Calculated properties

Task: estimate the HSE06+D3 result for C8H10N14O4 (#2) ((001) in-plane biaxial strain of -1%).
Answer: calculated E_g 3.1 eV

Q: What does MS-B86bl give for TiAl3-type Pd3In ((001)-plane biaxial strain: -3%, cell clamped out of plane)?
A: The calculated E_g is 0.0 eV.

Q: What does HSE06 hybrid DFT give for SnVPt2Se8 (#10)?
A: The calculated E_g is 0.0 eV.

Task: estimate the HSE06+D3 result for SeOF2 (#29).
Answer: calculated E_g 5.6 eV

Q: What does HSE06 hybrid DFT give for Sr2Fe2BiSbN (#8) (at the lattice parameters of Sr2Fe2BiAsN)?
A: The calculated E_g is 0.0 eV.

Task: estimate the r2SCAN meta-GGA result for RbKCdO2 (#107).
Answer: calculated E_g 2.0 eV

Task: estimate the PBE0 result for Sn4GeS4Se6 (P3m1) (+3.6% uniaxial strain along [0001]) (remark: doubtful: the run may have ended in a false, metastable or unconverged electronic or spin state).
Answer: calculated E_g 1.3 eV

Task: estimate the HSE06 hybrid DFT result for ordered NaBr0.5I0.5 (#166) (P2/m atomic arrangement with 50% mixed pairs).
Answer: calculated E_g 4.3 eV

Q: What does HSE06 hybrid DFT give for Li4Cl2IBr (#82)?
A: The calculated E_g is 5.8 eV.

Q: What does HSE06 hybrid DFT give for CaTa7O9 (P4/mmm) (on the lattice of BaTa7O9)?
A: The calculated E_g is 0.0 eV.

Task: estimate the DFT-LDA result for MgB2GeO6 (#148).
Answer: calculated E_g 4.5 eV

Task: estimate the HSE06 hybrid DFT result for Ti2CoRuSi2 (#160).
Answer: calculated E_g 0.0 eV

Q: What does HSE12s+SOC give for La6GeTe3S2 (#12) (+2.4% [010] uniaxial strain, lateral dimensions fixed)?
A: The calculated E_g is 0.0 eV.

Task: estimate the DD-RSH-CAM result for C10H14O4Pt (#2) ((001)-plane biaxial strain: -2.4%, cell clamped out of plane).
Answer: calculated E_g 5.4 eV

Task: estimate the r2SCAN meta-GGA result for MgLi2SiS2Se2 (#6) (Pm atomic arrangement with 50% mixed pairs).
Answer: calculated E_g 3.0 eV

Task: estimate the DFT-LDA result for CrFeIr2 (#10).
Answer: calculated E_g 0.0 eV